1. underdense amorphous InGaZnO₄ of density 5.53 g/cm³, Zn atom (with a share of the trapped electrons; neighbours O at 1.95, 1.99 and 2.11 Å; nearest metal Zn at 2.52 Å; 2.46 Å from the defect) at an O vacancy holding one H (charge -1; as H on metal; the missing O was bonded to 1 Ga and 3 Zn; nearest metals Zn at 2.0 Å, Ga at 2.2 Å, Zn at 2.5 Å, Zn at 2.5 Å and Zn at 2.7 Å): LAK ΔSCF on r²SCAN geometries (remark: not checked against measurements; a learned potential made the glass; it may ionize in a larger cell; metals trap two of the electrons, and in HSE06 such forms are almost never as stable as charge +1; without the cell's charged background, about 0.2 eV higher per unit of positive charge) core-level Zn 2p binding-energy shift (relative to its element's mean in the defect-free film) -0.72 eV